DFT results

| Compound | Space group | Case | Method | Remark | Result |
|---|---|---|---|---|---|
| Zr4NbAu3 | P4/mmm | Cd substituting for Au (8-fold site), 1 in 12 | GGA-PBEsol | - | density of states within about 0.4 eV of the Fermi energy 1.092 states/eV per atom |
| Sr4Zn4Bi3AsF4 | I4mm, tetragonal | - | GGA-PBEsol | - | cell volume per atom 21.3 Å3/atom |
| In2GaAs3(110) | C2221, orthorhombic | film thickness 17.0 Å | GGA-PBEsol | - | ionization potential 4.72 eV |
| HfZrMoZn | P4mm, tetragonal | - | r2SCAN+SOC | doubtful: it includes the strain energy of another functional's geometry | ΔE_f -0.19 eV per atom |